Relaxed structures from a DFT study of C on P's site next to C on P's site in InP (F-43m)

They can include metastable forms and reference structures, such as a clean host or a free molecule. Learned potentials proposed many of the starting structures, and made any amorphous part.

A periodic cell (C2In128P126, charge +2), relaxed in r2SCAN:
256
Lattice="-11.8135 11.8135 11.8135 11.8135 -11.8135 11.8135 11.8135 11.8135 -11.8135" pbc="T T T"
In 11.806 8.87 -8.857
In 8.861 11.844 -8.838
P 7.383 7.385 -7.382
P 13.282 7.398 -7.373
P 10.337 10.353 -7.376
P 7.399 13.343 -7.351
In 11.808 5.906 -5.901
In 17.707 5.899 -5.878
In 8.859 8.865 -5.909
In 5.916 11.829 -5.914
P 13.291 4.431 -4.43
P 4.433 7.383 -4.432
P 10.337 7.389 -4.434
P 16.235 7.39 -4.421
P 7.381 10.344 -4.436
P 4.436 19.176 -4.422
In 11.812 2.958 -2.957
In 2.961 5.905 -2.955
In 8.859 5.909 -2.964
In 5.91 8.863 -2.958
In 11.812 8.866 -2.956
In 2.957 11.809 -2.956
In 8.855 11.815 -2.957
In 5.919 14.753 -2.984
In 17.725 2.952 -2.945
In 14.763 5.908 -2.945
P 19.202 1.478 -1.471
P 4.435 4.425 -1.477
P 10.333 4.429 -1.486
P 16.243 4.428 -1.475
P 1.485 7.381 -1.477
P 7.392 7.388 -1.485
P 13.286 7.388 -1.479
P 4.434 10.34 -1.479
P 10.339 10.348 -1.484
P 7.379 13.299 -1.483
P 4.391 16.216 -1.518
In 0.001 0.014 0.011
In 17.728 -0.002 0.002
In 2.957 2.944 -0.006
In 8.863 2.956 -0.006
In 14.769 2.951 0
In 0.01 5.9 -0.008
In 5.92 5.906 -0.015
In 11.808 5.91 -0.009
In 2.96 8.859 -0.004
In 8.87 8.864 -0.009
In 5.911 11.813 -0.005
In 2.916 14.737 0.014
In 2.93 20.682 -0.024
In 5.666 17.491 0.211
P 10.337 1.451 1.449
P 1.479 -1.476 1.476
P 19.205 -1.459 1.494
P -1.468 1.499 1.497
P 4.438 1.461 1.465
P 16.246 1.472 1.471
P 1.483 4.425 1.474
P 7.388 4.427 1.47
P 13.279 4.424 1.462
P 4.452 7.389 1.462
P 10.342 7.387 1.473
P 16.234 7.383 1.468
P 1.48 10.337 1.475
P 7.396 10.345 1.465
P -1.48 13.268 1.495
P 4.431 13.291 1.474
P 1.467 16.242 1.481
P -1.481 19.201 1.486
In 14.772 0 2.95
In 5.914 2.946 2.941
In 11.812 2.941 2.938
In 17.724 2.95 2.946
In -2.939 5.911 2.948
In 2.991 5.892 2.921
In 8.867 5.906 2.944
In 14.747 5.909 2.936
In 0.002 8.851 2.932
In 5.93 8.861 2.94
In 11.816 8.869 2.949
In 8.871 11.833 2.926
In 5.918 -2.965 2.993
In 11.84 -2.946 2.98
In 17.726 -2.948 2.955
In 2.95 0.005 2.951
In 8.876 0.006 2.965
In -0.001 2.983 2.98
In -2.957 11.784 2.97
In 2.955 11.809 2.953
In 5.894 14.745 2.98
In -0.01 14.759 2.961
In -2.955 17.72 2.961
In 2.92 17.707 2.986
P 4.429 -1.473 4.428
P 10.334 -1.486 4.434
P 16.25 -1.469 4.428
P 1.477 1.484 4.432
P 7.381 1.468 4.425
P 13.28 1.465 4.419
P 4.44 4.422 4.425
P 10.338 4.419 4.415
P 16.212 4.411 4.399
P 1.538 7.414 4.385
P 7.395 7.383 4.422
P 13.292 7.386 4.431
P 4.463 10.352 4.413
P 10.339 10.352 4.416
P -4.432 13.264 4.445
P 1.475 13.282 4.429
P 7.405 13.296 4.43
P -1.477 16.241 4.434
P 4.427 16.242 4.438
P 7.378 -4.431 4.466
P -1.454 4.497 4.484
P -1.478 10.282 4.463
In 11.819 -5.91 5.917
In 8.866 -2.95 5.934
In 2.951 -2.942 5.918
In 14.778 -2.947 5.909
In -0.006 0.02 5.916
In 5.907 -0.003 5.914
In 11.815 -0.002 5.911
In 2.966 2.944 5.904
In 8.867 2.949 5.901
In 14.751 2.945 5.895
In 0.161 5.916 5.874
In 5.926 5.899 5.895
In 11.805 5.906 5.895
In 17.667 5.856 5.892
In -3.078 8.889 5.879
In 3.014 8.864 5.882
In 8.867 8.868 5.895
In -0.01 11.814 5.897
In 5.927 11.818 5.908
In -2.962 14.767 5.902
In 2.946 14.758 5.915
In -2.949 3.027 5.959
C -0.927 7.369 7.3
P 1.515 10.348 7.339
P 7.387 -7.386 7.392
P 10.344 -4.435 7.392
P 1.47 -1.46 7.386
P 7.38 -1.475 7.393
P 13.292 -1.479 7.382
P -1.493 1.503 7.392
P 4.434 1.479 7.389
P 10.334 1.471 7.382
P 16.235 1.48 7.374
P 1.501 4.427 7.409
P 7.393 4.425 7.381
P 13.277 4.423 7.374
P -4.45 4.515 7.438
P 4.455 7.381 7.377
P 10.334 7.383 7.377
P -4.461 10.312 7.437
P 7.397 10.339 7.383
P 13.289 10.328 7.387
P -7.385 13.28 7.392
P -1.476 13.289 7.376
P 4.442 13.291 7.379
P -4.434 16.243 7.377
C -2.159 7.423 7.552
In 14.724 5.921 8.844
In 0.15 8.841 8.831
In -2.963 11.833 8.839
In 8.867 -5.911 8.869
In 11.822 -2.956 8.864
In 5.892 -2.941 8.87
In 2.916 0.043 8.865
In 8.862 -0.001 8.866
In 5.923 2.948 8.862
In 11.801 2.954 8.859
In -0.11 3.062 8.864
In 3.008 5.893 8.86
In 8.863 5.906 8.862
In -5.767 8.656 8.907
In 5.928 8.858 8.86
In 11.796 8.864 8.86
In -8.812 11.749 8.859
In 2.98 11.815 8.861
In 8.866 11.818 8.865
In -5.906 14.769 8.854
In -3.517 6.302 9.096
P -1.673 4.65 10.229
P -1.445 10.292 10.237
P 10.353 -7.398 10.333
P 7.377 -4.429 10.334
P 4.405 -1.45 10.332
P 10.338 -1.482 10.336
P 7.388 1.469 10.344
P 13.278 1.467 10.327
P 1.413 1.553 10.314
P 4.454 4.419 10.348
P 10.33 4.422 10.345
P 1.501 7.34 10.342
P 7.395 7.385 10.346
P 13.268 7.381 10.34
P -7.289 10.22 10.316
P 4.441 10.329 10.334
P 10.338 10.347 10.348
P -10.298 13.248 10.332
P -4.427 13.285 10.333
P 1.482 13.284 10.32
In -2.936 3 11.737
In 8.867 -8.857 11.816
In 5.908 -5.907 11.815
In 8.856 -2.956 11.806
In 2.946 -2.942 11.808
In -0.004 0.024 11.798
In 5.9 0 11.815
In 11.807 -0.008 11.816
In 8.859 2.94 11.828
In 2.944 2.955 11.806
In -0.041 5.871 11.768
In 5.925 5.901 11.822
In 11.794 5.905 11.822
In 2.972 8.855 11.814
In 8.861 8.872 11.826
In -5.919 11.807 11.781
In 0.024 11.804 11.793
In -2.747 9.028 11.972
P 7.391 -7.379 13.295
P 10.34 -4.434 13.277
P 1.467 -1.462 13.278
P 7.379 -1.485 13.29
P -1.489 1.52 13.252
P 4.421 1.479 13.287
P -4.403 4.421 13.304
P 1.457 4.441 13.267
P 7.389 4.419 13.305
P -1.463 7.349 13.311
P -7.408 7.414 13.31
P 4.439 7.379 13.29
P -4.45 10.327 13.282
P 1.479 10.325 13.28
In 5.896 -2.959 14.756
In 2.946 0.001 14.76
In 5.904 2.939 14.772
In 0 2.956 14.754
In -2.969 5.917 14.816
In 2.951 5.902 14.753
P 7.353 -4.47 16.243
P 4.424 -1.486 16.239
P 1.473 1.48 16.236
P -1.469 4.432 16.244
P 4.424 4.423 16.238
P 1.487 7.374 16.249
In 2.953 -2.95 17.727
In 0.003 0.002 17.717
In 5.879 -0.012 17.725
In 2.95 2.948 17.718
In -2.942 2.959 17.731
In 5.901 5.907 17.712
P -1.468 1.475 19.2
P 1.484 4.424 19.201
In 0.026 2.93 20.678

A periodic cell (C2In128P126, charge +2), relaxed in HSE06:
256
Lattice="-11.8044 11.8044 11.8044 11.8044 -11.8044 11.8044 11.8044 11.8044 -11.8044" pbc="T T T"
In 8.885 11.831 -8.841
P 10.337 10.327 -7.382
In 14.755 8.85 -5.907
In 8.896 8.862 -5.872
In 5.904 11.816 -5.877
P 13.281 4.421 -4.423
P 10.343 7.366 -4.415
P 16.229 7.377 -4.429
P 7.374 10.319 -4.43
P 13.281 10.323 -4.431
P 10.324 13.273 -4.432
P 7.375 16.228 -4.426
In 11.8 2.95 -2.95
In 17.708 2.959 -2.953
In 14.752 5.906 -2.953
In 5.893 8.845 -2.958
In 2.95 11.788 -2.951
In 2.953 17.709 -2.951
In 2.941 5.891 -2.93
In 8.85 5.898 -2.949
In 11.812 8.859 -2.941
In 8.855 11.804 -2.947
In 5.905 14.754 -2.946
P 13.282 1.468 -1.464
P 19.185 1.478 -1.479
P 4.428 4.421 -1.475
P 10.328 4.424 -1.473
P 16.232 4.432 -1.478
P 1.477 7.377 -1.466
P 7.368 7.374 -1.483
P 13.28 7.376 -1.472
P 4.426 10.319 -1.48
P 10.325 10.329 -1.472
P 7.381 13.279 -1.474
P 4.426 16.228 -1.478
In 11.779 0.012 -0.002
In 17.697 0.046 0.009
In 2.951 2.945 0
In 8.848 2.95 -0.004
In 14.743 2.977 -0.007
In -0.001 5.898 0.009
In 5.901 5.899 0.003
In 11.796 5.909 0
In 17.695 5.909 0.011
In 2.953 8.853 0.011
In 8.846 8.854 -0.003
In 14.751 8.854 0.004
In -0.005 11.811 0.01
In 5.907 11.801 -0.001
In 11.798 11.804 0.011
In 2.953 14.745 -0.008
In 0.012 17.702 -0.008
In 5.899 17.703 0.001
P 13.288 -1.494 1.523
P 4.431 1.471 1.473
P 10.327 1.473 1.489
P 16.23 1.508 1.476
P 1.481 4.425 1.476
P 7.38 4.423 1.476
P 13.273 4.435 1.48
P -1.474 7.377 1.477
P 4.435 7.381 1.479
P 10.323 7.382 1.474
P 16.219 7.379 1.487
P 1.475 10.332 1.477
P 7.392 10.344 1.478
P 13.276 10.327 1.48
P 4.429 13.275 1.471
P 1.478 16.222 1.468
P 7.377 16.225 1.473
P -1.463 19.18 1.471
In 5.891 -2.951 2.949
In 2.953 0 2.947
In 14.765 0.054 2.942
In 5.91 2.941 2.949
In 8.853 5.904 2.949
In 5.916 8.861 2.949
In -2.946 11.794 2.948
In 2.955 11.804 2.949
In 8.878 11.827 2.95
In 0.004 14.751 2.947
In -2.918 17.675 2.918
In 2.952 17.703 2.94
In 0.014 20.659 2.944
In 8.853 -0.016 2.951
In 0.007 2.955 2.954
In 11.799 2.967 2.955
In 17.713 2.977 2.963
In -2.949 5.906 2.954
In 2.962 5.899 2.95
In 14.74 5.913 2.966
In 0.005 8.85 2.951
In 11.8 8.854 2.956
In 5.902 14.749 2.951
In 17.959 -2.758 3.174
P 7.368 -4.427 4.425
P 4.425 -1.473 4.427
P 10.345 -1.503 4.448
P 16.183 -1.494 4.418
P 1.478 1.474 4.423
P 7.388 1.464 4.432
P 13.277 1.479 4.429
P 19.17 1.468 4.425
P -1.48 4.421 4.425
P 4.434 4.418 4.424
P 10.323 4.43 4.435
P 16.226 4.435 4.433
P 1.482 7.373 4.424
P 7.383 7.381 4.426
P 13.258 7.376 4.449
P -1.471 10.323 4.426
P 4.437 10.334 4.424
P 10.329 10.333 4.432
P -4.415 13.258 4.438
P 1.479 13.278 4.424
P 7.395 13.293 4.43
P -1.47 16.223 4.43
P 4.426 16.23 4.42
P 1.478 19.177 4.42
P -4.379 19.136 4.453
C 13.044 -4.401 4.663
In 8.818 -2.954 5.915
In 14.763 -2.969 5.943
In 0.009 0.002 5.904
In 5.892 0.007 5.906
In 11.802 0.012 5.905
In 2.955 2.947 5.898
In -2.952 2.95 5.906
In 8.851 2.954 5.908
In 14.751 2.967 5.907
In -5.903 5.909 5.91
In 0.003 5.897 5.893
In 5.91 5.897 5.89
In 11.774 5.909 5.932
In -2.961 8.859 5.894
In 2.958 8.854 5.888
In 8.856 8.853 5.907
In 14.75 8.854 5.906
In -0.002 11.807 5.893
In 5.916 11.804 5.9
In -2.946 14.744 5.902
In 2.948 14.759 5.895
In 0.009 17.702 5.898
In 5.893 17.703 5.903
In 11.752 -5.844 5.954
P 13.286 -7.334 7.337
P 16.222 -4.468 7.357
P 10.292 -4.398 7.414
P 7.365 -1.468 7.384
P 13.258 -1.503 7.361
P 4.425 1.484 7.389
P 10.326 1.472 7.38
P 16.217 1.473 7.379
P 1.472 4.419 7.372
P 7.371 4.43 7.386
P 13.271 4.43 7.384
P -7.377 7.382 7.383
P -1.488 7.366 7.363
P 4.431 7.376 7.365
P 10.281 7.371 7.425
P -4.43 10.329 7.381
P 1.48 10.327 7.369
P 7.375 10.321 7.391
P -1.471 13.273 7.382
P 4.437 13.286 7.37
P -4.423 16.224 7.373
In 2.954 -0.011 8.848
In 0 2.94 8.848
In 2.983 5.871 8.82
In -0.031 8.862 8.81
In 2.939 11.831 8.821
In 8.858 11.804 8.849
In -5.907 14.75 8.845
In 8.832 -5.911 8.875
In 5.894 -2.955 8.857
In 11.791 -2.953 8.888
In 8.848 -0.001 8.858
In 5.907 2.956 8.866
In 11.798 2.954 8.855
In -2.953 5.898 8.856
In 8.786 5.901 8.92
In 5.918 8.814 8.85
In -5.9 8.854 8.86
In 11.799 8.853 8.85
In -2.956 11.804 8.851
P 10.335 -7.376 10.324
P 7.368 -4.425 10.338
P 4.424 -1.48 10.331
P 10.323 -1.468 10.341
P 1.464 1.453 10.317
P 7.374 1.472 10.332
P 13.274 1.464 10.318
P -1.472 4.42 10.325
P 4.419 4.428 10.349
P 10.32 4.43 10.335
P 1.449 7.332 10.28
P -4.419 7.374 10.338
P 13.28 7.381 10.323
P -7.38 10.344 10.314
P -1.472 10.319 10.332
P 4.458 10.348 10.311
P 10.315 10.321 10.331
P -4.428 13.279 10.325
P 7.253 7.34 10.454
In 2.728 9.047 11.552
In 8.855 -8.846 11.802
In 8.849 -2.955 11.812
In 5.899 -0.007 11.807
In -2.943 2.946 11.809
In 2.935 2.92 11.779
In 8.84 2.956 11.799
In 0.019 5.853 11.812
In -2.945 8.845 11.813
In 8.856 8.814 11.788
In -8.852 8.861 11.79
In -5.902 11.801 11.799
In 5.702 5.916 12.005
P 7.395 10.348 13.248
P 10.337 -10.322 13.269
P 7.38 -7.372 13.278
P 7.375 -1.48 13.283
P -1.436 1.519 13.296
P 4.431 1.477 13.275
P 10.318 1.484 13.282
P 7.357 4.428 13.287
P 1.584 4.489 13.273
P -1.455 7.337 13.288
P -7.381 7.381 13.271
P -10.327 10.334 13.269
P -4.423 10.319 13.28
In 3.491 6.005 14.215
In 2.961 -0.003 14.745
In -0.041 8.836 14.747
In 5.897 -2.95 14.76
In 5.927 2.921 14.771
In 0.075 3.01 14.752
In -2.973 5.891 14.765
C 2.12 7.248 15.586
P 4.433 4.489 16.122
P 7.374 -4.429 16.231
P 4.422 -1.477 16.235
P 1.487 1.483 16.219
P -1.435 4.47 16.225
In 2.954 3.01 17.631
In 0.006 0.007 17.7
In 5.891 0 17.712
In -2.928 2.97 17.702
In 5.894 5.853 17.687
P 4.41 1.519 19.143
P 1.47 -1.471 19.181
P -1.471 1.481 19.177
P -4.422 4.428 19.176
In 2.952 0.022 20.633
In 0.005 2.969 20.634
P 1.472 1.488 22.115
In 0.002 0 23.594

A periodic cell (C2In128P126, charge -2), relaxed in HSE06:
256
Lattice="-11.8044 11.8044 11.8044 11.8044 -11.8044 11.8044 11.8044 11.8044 -11.8044" pbc="T T T"
In 11.796 8.857 -8.853
P 13.277 7.377 -7.376
P 10.319 10.326 -7.374
In 11.791 5.905 -5.892
In 8.812 8.85 -5.911
In 11.795 11.803 -5.902
In 8.841 14.74 -5.904
P 13.274 4.42 -4.421
P 7.315 4.484 -4.447
P 10.309 7.378 -4.428
P 7.305 10.266 -4.42
P 10.305 13.259 -4.418
P 7.377 16.228 -4.423
In 5.631 8.654 -3.221
In 17.717 2.958 -2.957
In 14.755 5.899 -2.951
In 11.79 8.848 -2.959
In 8.797 11.755 -2.972
In 5.889 14.737 -2.964
In 11.798 2.94 -2.936
In 5.905 2.978 -2.948
In 8.811 5.903 -2.948
In 2.95 17.705 -2.948
P 7.285 7.409 -1.568
P 7.377 1.478 -1.476
P 13.271 1.454 -1.452
P 19.186 1.479 -1.476
P 10.317 4.429 -1.479
P 16.231 4.42 -1.473
P 4.406 4.484 -1.538
P 13.276 7.378 -1.478
P 4.433 10.266 -1.548
P 10.313 10.324 -1.485
P 7.369 13.268 -1.484
P 4.43 16.228 -1.476
P 1.469 19.18 -1.469
In 8.789 8.834 -0.064
In 5.88 11.754 -0.055
In 5.915 -0.002 0.007
In 17.707 0.001 0.005
In 8.859 2.942 0.006
In 14.757 2.936 0.011
In 2.966 2.992 -0.047
In 5.904 5.903 -0.042
In 11.794 5.899 -0.002
In 2.942 8.85 -0.041
In 11.79 11.803 -0.007
In 2.949 14.74 -0.011
In 8.846 14.746 -0.007
In -0.014 17.708 0.014
In 11.825 -0.05 0.055
P 10.298 7.386 1.445
P 1.471 -1.469 1.47
P 7.393 -1.481 1.484
P 13.272 -1.538 1.547
P 19.175 -1.479 1.482
P 4.424 1.492 1.454
P 10.337 1.464 1.484
P 16.224 1.457 1.495
P 1.481 4.432 1.463
P 7.374 4.429 1.464
P 13.276 4.424 1.476
P -1.456 7.372 1.454
P 4.425 7.378 1.456
P 1.479 10.326 1.466
P 7.368 10.324 1.46
P 4.435 13.259 1.452
P 1.475 16.224 1.472
P -1.498 19.177 1.496
In 2.954 0.011 2.939
In 20.652 0.001 2.95
In 5.917 2.94 2.945
In 17.707 2.943 2.95
In 0.006 2.958 2.94
In -2.938 5.904 2.937
In 2.961 5.905 2.938
In 8.851 5.899 2.941
In 14.756 5.9 2.948
In 5.894 8.848 2.937
In 0 8.857 2.943
In 11.786 8.851 2.933
In 2.951 11.803 2.942
In 8.846 11.802 2.938
In 5.908 14.744 2.936
In 5.916 -2.956 2.959
In 17.683 -2.943 2.974
In 14.774 -0.062 2.987
In 8.908 -0.05 2.972
In 11.816 2.933 2.963
In -0.012 14.762 2.957
In 2.95 17.704 2.95
In 12.074 -3.15 3.221
P 7.397 -4.427 4.427
P 4.427 -1.47 4.421
P 10.4 -1.538 4.419
P 1.473 1.477 4.425
P 7.4 1.454 4.418
P 13.286 1.453 4.433
P 19.162 1.457 4.433
P -1.479 4.42 4.426
P 4.432 4.42 4.421
P 10.329 4.424 4.423
P 16.23 4.425 4.427
P -4.42 7.376 4.421
P 1.477 7.377 4.424
P 7.375 7.378 4.423
P 13.272 7.381 4.419
P -1.481 10.335 4.422
P 4.432 10.334 4.426
P 10.325 10.331 4.423
P 1.473 13.281 4.424
P 7.398 13.296 4.429
P -1.489 16.237 4.433
P 4.431 16.225 4.42
C 13.351 -4.435 4.498
P 19.112 -4.442 4.479
P 16.167 -1.575 4.49
In 12.027 -5.724 5.723
In 14.755 -3.345 5.902
In 8.893 -2.954 5.911
In 2.951 -2.946 5.902
In 11.839 -0.062 5.921
In 17.67 -0.062 5.883
In 5.91 -0.001 5.902
In 8.864 2.936 5.904
In 14.755 2.933 5.902
In 2.951 2.952 5.902
In -5.9 5.9 5.901
In -0.001 5.899 5.902
In 5.902 5.899 5.902
In 11.801 5.9 5.903
In -2.95 8.855 5.904
In 2.951 8.859 5.902
In 8.851 8.855 5.9
In -5.908 11.817 5.91
In -0.013 11.816 5.906
In 5.914 11.816 5.898
In -2.999 14.796 5.918
In 2.951 14.757 5.902
In 17.483 -5.724 6.082
P 13.315 -7.287 7.342
P 10.398 -4.442 7.326
C 16.159 -4.435 7.306
P 13.343 -1.575 7.314
P 7.39 -7.372 7.371
P 4.429 -4.427 7.376
P 1.474 -1.47 7.384
P 7.386 -1.478 7.374
P 4.428 1.477 7.379
P 10.348 1.457 7.371
P 16.224 1.453 7.371
P 1.469 4.42 7.383
P 7.38 4.42 7.378
P 13.28 4.425 7.377
P -7.371 7.381 7.385
P -1.474 7.378 7.381
P 4.424 7.377 7.38
P 10.321 7.376 7.383
P -4.424 10.331 7.381
P 1.469 10.334 7.378
P 7.383 10.335 7.382
P -1.497 13.296 7.375
P 4.428 13.281 7.38
In 14.934 -5.724 8.63
In 11.853 -8.78 8.804
In 8.904 -5.884 8.806
In 11.826 -2.943 8.831
In 14.736 -0.062 8.818
In -8.846 11.817 8.848
In 8.869 11.823 8.846
In 5.909 -2.948 8.853
In 2.947 0.011 8.865
In 8.858 0.001 8.854
In -0.015 2.94 8.859
In 11.803 2.943 8.854
In 5.896 2.958 8.864
In -2.95 5.9 8.863
In 2.941 5.906 8.866
In 8.839 5.904 8.867
In 0.008 8.848 8.867
In -5.884 8.852 8.871
In 5.901 8.857 8.861
In 11.803 8.856 8.854
In -2.945 11.803 8.866
In 2.95 11.803 8.862
P 13.28 -10.304 10.306
P 10.343 -7.367 10.314
P 7.399 -4.432 10.308
P 13.331 -4.442 10.259
P 4.43 -1.469 10.334
P 10.335 -1.478 10.322
P 1.477 1.492 10.35
P 7.377 1.479 10.333
P 13.286 1.457 10.309
P -1.473 4.43 10.34
P 4.42 4.432 10.341
P 10.324 4.425 10.333
P 1.476 7.378 10.348
P -7.375 10.331 10.332
P -1.467 10.324 10.344
P 4.422 10.326 10.338
P 10.327 10.332 10.33
P -4.396 7.387 10.359
P 7.357 7.372 10.35
In 11.811 -11.785 11.788
In 8.867 -8.842 11.79
In 5.916 -5.901 11.79
In 11.851 -5.884 11.753
In 2.949 -2.95 11.802
In 8.859 -2.949 11.798
In 5.894 0.019 11.821
In 11.803 0.001 11.799
In 8.838 2.963 11.819
In -5.893 5.9 11.806
In -0.003 5.903 11.846
In -8.852 8.855 11.806
In 2.959 8.85 11.845
In 8.846 8.856 11.811
In 2.935 2.992 11.851
In 5.855 5.921 11.855
In -2.888 8.834 11.868
P 10.329 -10.325 13.276
P 7.382 -7.38 13.275
P 4.432 -4.428 13.273
P 1.471 -1.473 13.277
P 7.378 -1.472 13.279
P -1.476 1.478 13.28
P 4.425 1.5 13.303
P 10.324 1.479 13.28
P -4.416 4.43 13.283
P 7.363 4.437 13.294
P 1.495 4.484 13.342
P -7.375 7.378 13.282
P 4.374 7.362 13.35
P -1.383 7.409 13.373
In 5.902 -2.948 14.755
In 2.943 0.012 14.761
In 8.836 0.019 14.763
In -0.004 2.978 14.752
In 5.853 3.024 14.804
In -2.91 5.903 14.753
In 8.802 5.921 14.802
In 2.771 6.08 14.978
P 4.426 -1.473 16.231
P 1.476 1.491 16.232
P 7.354 1.5 16.232
P -1.414 4.484 16.251
P 4.39 4.518 16.267
In 2.951 -2.951 17.706
In 0.005 0.012 17.698
In -2.905 2.992 17.69
In 2.951 2.994 17.706
In -5.89 5.906 17.696
P 1.475 -1.473 19.182
P -1.453 1.5 19.181
P 4.425 1.49 19.181
